Simulation summary

Formula & Symmetry & Theory & Remark & Formation energy per atom [eV atom⁻¹] & observed \\
\hline
ZrMgY₂O₆ & No. 14 & MACE-MPA-0+D3(BJ) (machine-learned potential) & - & -3.54 & - \\
Ta₂GaBiSe₈ & No. 3 & PBE+D3(BJ) & - & -0.51 & - \\
Ta2NbVO10 & Pm & PBEsol & doubtful: it includes the strain energy of another functional's geometry & -2.65 & - \\
InAlLi₂I₆ & No. 225 & PBE & - & -0.64 & - \\
ReK₂F₄Cl₂ & No. 123 & PBE & - & -1.66 & - \\
ordered Hf₀.₇₅Zr₀.₂₅O₂ & No. 25 & SevenNet-l3i5 (machine-learned potential) & - & -3.45 & - \\
CuMnSb & I-4m2 & r2SCAN & - & -0.14 & - \\
barium iron tantalate & No. 123 & revTPSS & not the ground state; doubtful: it includes the strain energy of another functional's geometry & -2.61 & - \\
NbMoRu3Co3 & Pm & r2SCAN & - & -0.01 & - \\
palladium disulfide & No. 194 & optB88-vdW & doubtful: it includes the strain energy of another functional's geometry & -0.04 & PdS2 (Pbca): formation enthalpy -18.7 kcal/mol, or -0.27 eV/atom (298 K) \\
Zn₁₃Fe₄Si₄ & No. 216 & PBE & - & -0.09 & - \\
Mo₂SSe₂Te & No. 8 & r2SCAN+D3(BJ) & - & -0.70 & - \\
AlF3 & Pm-3m & r2SCAN & - & -3.89 & AlF3 (hexagonal, R-3c): formation enthalpy -1510.4 kJ/mol (298 K) \\
Mo₂WTaS₈ & No. 156 & r2SCAN+rVV10 & doubtful: it includes the strain energy of another functional's geometry & -1.07 & - \\
GaCuI₄ & No. 10 & RPBE+D3 & doubtful: it includes the strain energy of another functional's geometry & -0.45 & - \\
BaSrHfTiO6 & P4/nmm & SevenNet-l3i5 (machine-learned potential) & - & -3.23 & - \\
VRb₂F₇ & No. 59 & PBE+U & - & -2.97 & - \\
Pb3HfZr2O9 & P3m1 & r2SCAN+rVV10 & doubtful: it includes the strain energy of another functional's geometry & -2.87 & - \\
Mn₁₂LaB₆ & No. 166 & PBE & - & -0.24 & - \\
AgIr₈La₃ & No. 160 & PBEsol & - & -0.45 & - \\
GaCsF₄ & No. 119 & LDA & - & -2.93 & - \\
Sb2OSeTe & R3m & PBE+D3 & doubtful: it includes the strain energy of another functional's geometry & -0.34 & - \\
Ti₃NbSi₃Ge & No. 6 & PBE & doubtful: it includes the strain energy of another functional's geometry & -0.45 & - \\
La₂ScYO₆ & No. 14 & PBE & doubtful: it includes the strain energy of another functional's geometry & -3.48 & - \\